DFT results

Y-doped wurtzite ZnO with Y on 8.33% of cation sites and charge-compensating vacancies on 4.17% of cation sites, zero pressure, one Zn42Y4O48 SQS by hybrid DFT (HSE06) (remark: the same calculation in r2SCAN+rVV10 missed its lab check) -> in-plane optical dielectric constant (perpendicular to c) 3.69, out-of-plane optical dielectric constant (parallel to c) 3.74
Zn/Nb co-substituted wurtzite GaN with cation-site fractions of 16.7% Zn and 8.33% Nb, zero pressure, one Ga36Zn8Nb4N48 SQS by r2SCAN+rVV10 (remark: this method missed its lab check) -> in-plane optical dielectric constant (perpendicular to c) 5.96, out-of-plane optical dielectric constant (parallel to c) 6.18
hexagonal wurtzite GaN with a cation-site Zn fraction of 2.08% and an anion-site O fraction of 2.08%, zero pressure, one Ga47ZnN47O SQS by DFT (PBEsol) (remark: the same calculation in r2SCAN+rVV10 missed its lab check) -> in-plane optical dielectric constant (perpendicular to c) 5.83, out-of-plane optical dielectric constant (parallel to c) 6.02
wurtzite ZnO containing 25 at.% calcium relative to total cations, (0001) film, +1% epitaxial strain, one Zn36Ca12O48 SQS supercell by DFT (LDA) (remark: the same calculation in r2SCAN+rVV10 missed its lab check) -> in-plane optical dielectric constant (perpendicular to c) 4.34, out-of-plane optical dielectric constant (parallel to c) 4.35